Simulation summary

Calculations on triclinic La6CoPtIn2 in #2 with r²SCAN yield a field gradient Vzz (Pt) of 11.2 ×10²¹ V/m² and a field gradient's asymmetry (Pt) of 0.32.
With r²SCAN, we obtain for tetragonal TaPt9In2 in #123 a field gradient Vzz (Ta) of -1.62 ×10²¹ V/m², a quadrupole coupling size (Ta) of 124 MHz and a highest NQR line (Ta) of 26.6 MHz.
With r²SCAN, we obtain for Ba2Pt3IrO12 in C2/m a field gradient Vzz (Ir) of -33.9 ×10²¹ V/m² and a field gradient's asymmetry (Ir) of 0.35.
With r2SCAN+rVV10, we obtain for orthorhombic LiAgHgBr4 in #74 a field gradient Vzz (Hg) of 1.64 ×10²¹ V/m², a field gradient's asymmetry (Hg) of 0.38, a quadrupole coupling size (Hg) of 15.4 MHz and a highest NQR line (Hg) of 7.88 MHz.
Calculations on Ca8AuGa2 in C2/m with r²SCAN yield a field gradient Vzz (Au) of 10.7 ×10²¹ V/m², a field gradient's asymmetry (Au) of 0.47, a quadrupole coupling size (Au) of 142 MHz and a highest NQR line (Au) of 73.7 MHz.
Calculations on Mg3HgCl8 in R-3m with r2SCAN+rVV10 yield a field gradient Vzz (Hg) of 5.41 ×10²¹ V/m² and a field gradient's asymmetry (Hg) of 0.01.
Calculations on monoclinic La4IrPSe2 in #10 with r2SCAN+rVV10 yield a field gradient Vzz (Ir) of 35.8 ×10²¹ V/m², a field gradient's asymmetry (Ir) of 0.22, a quadrupole coupling size (Ir) of 706 MHz and a highest NQR line (Ir) of 356 MHz.
With r²SCAN, we obtain for monoclinic La2Au2In3 in #12 a field gradient Vzz (Au) of 7.07 ×10²¹ V/m² and a field gradient's asymmetry (Au) of 0.14.
With r²SCAN, we obtain for rhombohedral Na6Au2Ga in #166 a field gradient Vzz (Au) of -4.44 ×10²¹ V/m², a field gradient's asymmetry (Au) of 0.00, a quadrupole coupling size (Au) of 58.7 MHz and a highest NQR line (Au) of 29.4 MHz.
Calculations on orthorhombic AcMg2Pt in #63 with r²SCAN yield a field gradient Vzz (Pt) of 29.1 ×10²¹ V/m² and a field gradient's asymmetry (Pt) of 0.71.
With r2SCAN+rVV10, we obtain for orthorhombic Ag2HgSI2 in #36 a field gradient Vzz (Hg) of -62.5 ×10²¹ V/m², a field gradient's asymmetry (Hg) of 0.01, a quadrupole coupling size (Hg) of 585 MHz and a highest NQR line (Hg) of 293 MHz.
Calculations on orthorhombic WPt2 in #63 with r²SCAN yield a field gradient Vzz (Pt) of -1.08 ×10²¹ V/m² and a field gradient's asymmetry (Pt) of 0.18.
Calculations on tetragonal Y2RhIr in #123 with r²SCAN yield a field gradient Vzz (Ir) of -1.10 ×10²¹ V/m² and a field gradient's asymmetry (Ir) of 0.00.
With r²SCAN, we obtain for tetragonal Rh5IrPt4 in #123 a field gradient Vzz (Ir) of -1.50 ×10²¹ V/m², a field gradient's asymmetry (Ir) of 0.00, a quadrupole coupling size (Ir) of 29.6 MHz and a highest NQR line (Ir) of 14.8 MHz.
With r²SCAN, we obtain for monoclinic Y2PtSi2 in #12 a field gradient Vzz (Pt) of 21.8 ×10²¹ V/m² and a field gradient's asymmetry (Pt) of 0.32.
With r²SCAN, we obtain for tetragonal Y2AuSi2 in #127 a field gradient Vzz (Au) of -2.98 ×10²¹ V/m², a field gradient's asymmetry (Au) of 0.00, a quadrupole coupling size (Au) of 39.4 MHz and a highest NQR line (Au) of 19.7 MHz.
With r2SCAN+rVV10, we obtain for monoclinic GaIrSe3 in #11 a field gradient Vzz (Ir) of 12.2 ×10²¹ V/m², a field gradient's asymmetry (Ir) of 0.87, a quadrupole coupling size (Ir) of 240 MHz and a highest NQR line (Ir) of 134 MHz.
Calculations on Ca6AgIn2 in P-3m1 with r²SCAN yield a field gradient Vzz (In) of 5.26 ×10²¹ V/m², a field gradient's asymmetry (In) of 0.00, a quadrupole coupling size (In) of 98.1 MHz and a highest NQR line (In) of 16.4 MHz.
With r²SCAN, we obtain for cubic Au4InBi in #216 a field gradient Vzz (Au) of -25.4 ×10²¹ V/m², a field gradient's asymmetry (Au) of 0.00, a quadrupole coupling size (Au) of 336 MHz and a highest NQR line (Au) of 168 MHz.
With r²SCAN, we obtain for hexagonal AuHf4N2S in #187 a field gradient Vzz (Au) of -52.4 ×10²¹ V/m², a field gradient's asymmetry (Au) of 0.00, a quadrupole coupling size (Au) of 693 MHz and a highest NQR line (Au) of 347 MHz.
With r2SCAN+rVV10, we obtain for C10H9AuBrNS in P-1 a field gradient Vzz (Au) of -62.9 ×10²¹ V/m² and a field gradient's asymmetry (Au) of 0.05.
With r2SCAN+rVV10, we obtain for BaIrSb2 in Cmcm a field gradient Vzz (Ir) of -6.56 ×10²¹ V/m² and a field gradient's asymmetry (Ir) of 0.59.
With r²SCAN, we obtain for rhombohedral Y4RuIr2 in #166 a field gradient Vzz (Ir) of -2.23 ×10²¹ V/m² and a field gradient's asymmetry (Ir) of 0.00.
With r²SCAN, we obtain for monoclinic Mg4Pt2Ga3 in #12 a field gradient Vzz (Pt) of -8.52 ×10²¹ V/m² and a field gradient's asymmetry (Pt) of 0.58.